r²SCAN predicts that the (111) surface of Fe3Si (Fm-3m) (ending in half a plane of Fe over Fe and Fe) has a work function of 4.1 eV.
r²SCAN gives the CuSi<sub>2</sub>P<sub>3</sub>(010) surface (Cc) (CuSiP<sub>2</sub>-terminated, with Si<sub>2</sub>P<sub>2</sub> beneath) an empty surface states below conduction bottom of 0.43 eV and a tensile surface stress averaged over directions of -0.4 N/m.
r²SCAN predicts that the (11-23) surface of beta-LaSc3(BO3)4 (R32) (ending in O over half a plane of O, La, half a plane of B, half a plane of O, half a plane of O, BO, half a plane of Sc and O and, on the other side, ending in 2 O over B, half a plane of Sc, half a plane of O, half a plane of O, Sc, half a plane of B, O, half a plane of O and O) has a mean surface energy of 1.09 J/m², a filled surface states above valence top of 0.44 eV, an empty surface states below conduction bottom of 0.49 eV and a mean tensile surface stress averaged over directions of 0.6 N/m.
r²SCAN with HSE06 band edges gives Sn replacing Nb (SnNb) in trigonal lithium niobate (remark: further charges may be stable) a unpaired electrons (charge +3) of 0.00, a unpaired electrons (charge 0) of 1 and a unpaired electrons (charge -1) of 0.00.